Crystal  Symmetry  Functional  Calculated E_gap [eV]
Sr2Ir4SnGe3  #115  DFT-HSE06  0.00
BaNiFeF7  #9  r2SCAN+U  2.63
Hf2ZrInC  #123  DFT-r2SCAN  0.00
NpPdBi  F-43m  DFT-HSE06  0.27
AcAmZr2O7  #74  DFT-HSE06  3.21
MgTeF6  #148  DFT-HSE06  5.72
MnGaRuO6  #102  DFT-HSE06  1.09
Mn2Pt9Al  #123  DFT-r2SCAN  0.00
MgZn2S3  Imm2  GW (G0W0 from r2SCAN)  4.23
Y4Cu6MnS10  #2  DFT-HSE06  2.41
BaCu3Ti4O12  #204  DFT-HSE06  3.24
La4ScSb5  #139  DFT-HSE06  0.00
NaYMgCl6  P-31c  DFT-HSE06  6.37
Cs2Cu2SeS  #38  r2SCAN+rVV10  1.70
LiFeSiO4  Pc  r2SCAN+U  3.30
Ag2MgF4  #65  DFT-HSE06  3.24
Co2Fe3W(PO4)6  R3  DFT-HSE06  2.00
Cu8TeS5  #216  DFT-HSE06  0.00
Li3AuS2  #72  DFT-HSE06  2.81
RbHgPuS3  Cmcm  DFT-HSE06  1.95
Cs2Pb2SeS2  #12  r2SCAN+rVV10  1.21
RbHCl2  #166  DFT-HSE06  6.55
Hf4NbRu5  #123  DFT-r2SCAN  0.00
Mg2Au  #189  DFT-r2SCAN  0.00
AgAuS4  #13  DFT-HSE06  1.03
Cs3VO2S2  #44  DFT-HSE06  3.46
KCuZrTeSe2  #63  DFT-HSE06  0.43
PdPtAu2  #160  DFT-r2SCAN  0.00
Rb3CoO3  #176  DFT-HSE06  3.21
calcium metavanadate (CaV2O6)  #12  DFT-HSE06  4.12
C5H13ClN2O  #4  DFT-HSE06  6.75
C8H24AlGe2P  P-1  DFT-HSE06  4.93